formula & system & method & remark & shortest distance from the molecule's Mo to the surface's Ru [Å] & height of the precursor's Mo above the undisturbed layer's top heavy atom [Å] & net Bader charge of the adsorbed molecule [e] \\
\hline
bare ruthenium(0001) & MoCl5 adsorbed on a full inhibitor layer of aniline (bound by aniline → C6H6N* + ½ H2; 1.9 per nm²), A = 1.57 nm² per cell & r2SCAN+rVV10 & the inhibitors move aside, over an unknown barrier & 2.48 & 0.0 & -1.41 \\